Within PBEsol ΔSCF on HSE06 geometries, a Si atom (bonded to 1 H at 1.52 Å, 1 O at 1.72 Å and 3 Si at 2.35 to 2.43 Å; bonded to the added H; 0.5 Å into the Si from the interface) at interstitial H (charge -1; 0.1 Å into the Si from the interface) in a stack of SiO2 on (110) silicon (remark: atoms' shifts narrowly missed their lab check; one small model of the interface; the frozen core made Si's shifts 12% too large in test molecules) is found to have a core-level Si 2p binding-energy shift (relative to the mean line inside the Si without the defect) of -0.12 eV, an initial-state part of the Si 2p shift (relative to the mean line inside the Si without the defect) of -0.49 eV and a final-state (screening) part of the Si 2p shift (relative to the mean line inside the Si without the defect) of 0.37 eV.